DFT results

- BaSrCa<sub>2</sub>Sb<sub>2</sub>O in I4mm, tetragonal, -3.6% biaxial strain parallel to (001): DFT (PBEsol) (remark: without LO-TO splitting) highest zone-center phonon frequency 331 cm⁻¹
- Li<sub>2</sub>SrPbP<sub>2</sub> in P-3m1, trigonal: HSE06 hybrid DFT calculated smallest direct gap 1.368 eV, median energy of the optical transitions 3.200 eV
- Ti<sub>4</sub>Mo in C2/m, monoclinic: optB86b-vdW density of states within about 0.2 eV of the Fermi level 1.408 states/eV per atom
- AgPt5 in P4/mmm, on the lattice of AgAl5: r2SCAN+SOC density of states within about 0.2 eV of the Fermi level 1.239 states/eV per atom
- Mg<sub>2</sub>Sc<sub>2</sub>Pt<sub>4</sub>B in I4/mmm, tetragonal: PET-OMat-S (machine-learned potential) (remark: doubtful: the cell is unstable against strain in DFT) elastic constant C11 116.9 GPa, elastic constant C12 131.6 GPa, elastic constant C13 99.66 GPa, elastic constant C33 176.8 GPa, elastic constant C44 6.55 GPa
- Cu<sub>6</sub>SnWSe<sub>7</sub>S in R3m, rhombohedral: HSE06 hybrid DFT calculated band gap 1.3 eV
- Na<sub>2</sub>Ga<sub>2</sub>SSe<sub>3</sub> in C2, monoclinic: r2SCAN meta-GGA lowest optical phonon at the zone centre (negative if imaginary) 63.60 cm⁻¹
- NbRh2Zn in P4/mmm: HSE06 hybrid DFT formation energy -0.6 eV per atom
- Mg<sub>3</sub>Pt<sub>2</sub>Au in P4/mmm, tetragonal, -0.75% biaxial strain parallel to (110): SCAN calculated band gap 0.0 eV
- In<sub>3</sub>BN<sub>2</sub>P<sub>2</sub> in P-4m2, tetragonal, -1.5% biaxial strain parallel to (001): PET-OMAD-S (machine-learned potential) energy relative to the unstrained cell 3.658 meV/atom, mean in-plane stress, positive in tension -2.321 GPa
- Rb<sub>3</sub>CdH<sub>5</sub> in I4/mcm, tetragonal, with the lattice vectors of Cs<sub>3</sub>CdH<sub>5</sub>: rev-vdW-DF2 calculated smallest direct gap 3.196 eV
- CaCu<sub>2</sub>In in P4/mmm, tetragonal: vdW-DF-cx elastic Debye temperature 274.4 K
- La<sub>6</sub>TlIn<sub>3</sub> in Pmm2, orthorhombic: DFT (PBEsol) bulk modulus 46 GPa
- NaLi<sub>2</sub>Se<sub>9</sub> in Imm2, orthorhombic: r2SCAN+D3(BJ)-ATM density of states within about 0.4 eV of the Fermi level 0.263 states/eV per atom
- ordered BaI<sub>0.5</sub>Cl<sub>1.5</sub> in Cm, monoclinic: r2SCAN+rVV10 mean electron effective mass 1.29 electron masses
- Ga2Al3Sb5 in Cm: r2SCAN meta-GGA volume 29 Å³ per atom